Simulation summary

With PBEsol+D3(BJ), we obtain for the (10-10) surface of Cu2Al [P-3m1] (10.7 Å film) (remark: doubtful: it includes the strain energy of another functional's geometry) a surface energy of 2.60 J/m2.
Calculations on the (110) facet of tetragonal Ti2FePtSb2 [I-42d] (film 4.3 angstroms in thickness) with r2SCAN meta-GGA yield a surface energy of 1.58 J/m2.
Calculations on the (001) facet of MnP-type nickel monogermanide (film 11.5 angstroms in thickness) with DFT (PBEsol) yield a surface energy of 1.69 J/m2.
With r2SCAN meta-GGA, we obtain for the (001) facet of orthorhombic Sc3GeS2 [Immm] (film 22.3 angstroms in thickness) a surface energy of 1.14 J/m2.
Calculations on the (010) surface of BaPtAuBiSb [P21/m] (9.6 Å film) with r2SCAN meta-GGA yield a surface energy of 0.59 J/m2.
Calculations on the (010) facet of orthorhombic La6AgIn5 [Cmmm] (film 8.2 angstroms in thickness) with r2SCAN meta-GGA yield a surface energy of 0.82 J/m2.
Calculations on the (11-20) facet of rhombohedral PtAuAg2 [R-3m] (film 7.0 angstroms in thickness) with r2SCAN meta-GGA yield a surface energy of 1.29 J/m2.
With HSE06 hybrid DFT, we obtain for the (110) facet of orthorhombic platinum digermanide [Pnnm] (film 16.9 angstroms in thickness) (remark: doubtful: it includes the strain energy of another functional's geometry) a surface energy of 0.94 J/m2.
Calculations on the (100) facet of monoclinic Rh4CoNi5 [C2/m] (film 19.1 angstroms in thickness) with HSE06 hybrid DFT (remark: doubtful: it includes the strain energy of another functional's geometry) yield a surface energy of 1.70 J/m2.
With PET-OMAD-S (machine-learned potential), we obtain for the (0001) surface of Mg4PdAu2 [R-3m] (7.3 Å film) a surface energy of 0.80 J/m2.
With r2SCAN meta-GGA, we obtain for the (0001) facet of hexagonal Ag3Zn3Al [P6_3/m] (film 8.9 angstroms in thickness) a surface energy of 0.91 J/m2.
With DFT (PBEsol), we obtain for the (001) facet of tetragonal NbAu4 [I4/mmm] (film 10.2 angstroms in thickness) a surface energy of 1.04 J/m2.
Calculations on the (10-10) facet of hexagonal TiPo [P6_3/mmc] (film 9.7 angstroms in thickness) with DFT (PBEsol) yield a surface energy of 0.67 J/m2.
With r2SCAN meta-GGA, we obtain for the (100) surface of Cd3Zn2S5 [C2] (4.5 Å film) a surface energy of 0.73 J/m2.
With r2SCAN+rVV10, we obtain for the (100) surface of La3Ni7Cu2 [C2/m] (8.2 Å film) a surface energy of 1.64 J/m2.
Calculations on the (110) facet of tetragonal MnFe2CoPt2 [P4mm] (film 3.7 angstroms in thickness) with MACE-MPA-0 (machine-learned potential) yield a surface energy of 1.98 J/m2.